Computed values

Calculations on Nb2TaHfN4(11-20) in P3m1 (4.5 Å thick film) with DFT-PBEsol yield a WF of 3.60 eV.
With BLYP, we obtain for CuAu2Pt3(100) in C2/m (8.6 Å thick film) a WF of 4.93 eV.